Simulation summary

formula & symmetry & case & method & remark & result \\
\hline
wurtzite GaN & P63mc & B on Ga's site next to Li on Ga's site, charge -2, atom: B with 4 N at 1.55 to 1.71 Å, part of the defect & PBEsol ΔSCF on r2SCAN geometries & such values missed their lab check, which had only other elements & B 1s core-level binding energy shift relative to substitutional B on the Ga site in charge state 0 -0.99 eV \\
h-boron nitride & - & B-C pair (B_{N}–C_{N}), at the measured lattice, charge +3, atom: B with 1 C at 1.54 Å, 2 N at 1.54 to 1.57 Å and 1 B at 1.93 Å, part of the defect & r2SCAN ΔSCF & such values missed their lab check, which had only other elements & B 1s core-level shift (CLS) referenced to the ideal bulk crystal 4.07 eV; initial-state component of the boron 1s XPS chemical shift, referenced to the defect-free host 4.98 eV; core-hole screening component of the boron 1s XPS chemical shift vs. the defect-free crystal -0.91 eV \\
adsorbate-free hexagonal La2O3(0001) & - & B atom (in B2H6; bonded to 3 H, and to O of the surface) of reacted B2H6 (rearranged), coverage 0.83 × 10¹⁴ cm⁻² & r2SCAN ΔSCF on r2SCAN+rVV10 geometries & not checked against measurements; other products may be lower; a little less sure, as it converged slowly & ΔBE(B 1s) vs. B bonded to 4 H and B in B2H6(g) -2.29 eV; final-state contribution to the B 1s core-level shift relative to B bonded to 4 H and B in gas-phase B2H6 -1.88 eV \\
bare GaAs(110) & - & B atom (bonded to 3 Cl, and to As of the surface) of intact adsorbed BCl3, coverage 0.74 per nm² & r2SCAN ΔSCF on r2SCAN+rVV10 geometries & not checked against measurements & ΔE_B(B 1s) relative to B bound to 3 Cl in BCl3(g) -2.99 eV; initial-state term of ΔE_B(B 1s) relative to B attached to 3 Cl in BCl3 gas -0.40 eV; B 1s final-state shift (screening part only) vs. B bonded to 3 Cl in BCl3(g) -2.59 eV \\
bare (0001)-oriented cobalt surface & - & B atom (in BH2; bonded to 2 H, and to 3 Co of the surface) of the adsorbed product of the step BH3 → BH2* + H*, coverage 1.19 × 10¹⁴ cm⁻² & r2SCAN ΔSCF on r2SCAN+rVV10 geometries & not checked against measurements; the product may have lower forms & XPS chemical shift of B 1s vs. B bonded to 3 H in BH3(g) (adsorbate-free surface work function added) -4.79 eV; B 1s binding-energy shift excluding final-state relaxation, with the pre-adsorption surface work function added (reference: B bonded to 3 H in gas-phase BH3) 0.57 eV; final-state (FS) term of the B 1s CLS (ref. B bound to 3 H in BH3 gas, adsorbate-free surface WF added) -5.36 eV \\
clean (001)-oriented C54 TiSi2 surface & - & B atom (bonded to 3 H, and to Si and 2 Ti of the surface) of intact adsorbed BH3, coverage 0.64 × 10¹⁴ cm⁻² & RPBE ΔSCF on r2SCAN+rVV10 geometries & not checked against measurements; the thin slab distorts; the surface is metastable, as it has a lower form; a bond of the surface opens & XPS chemical shift of B 1s vs. B bonded to 3 H in BH3(g) (adsorbate-free surface work function added) -6.15 eV \\
bare (110)-oriented molybdenum surface & - & B atom (in B2H5; bonded to 3 H and B, and to 3 Mo of the surface) of the adsorbed product of the step B2H6 → H* + B2H5* (B2H6 dissociates at its B-H bond), coverage 0.89 × 10¹⁴ cm⁻² & RPBE ΔSCF on r2SCAN+rVV10 geometries & not checked against measurements; the product may have lower forms & B 1s CLS (reference: B bonded to 4 H and B in B2H6 gas, adsorbate-free surface WF added) -2.81 eV \\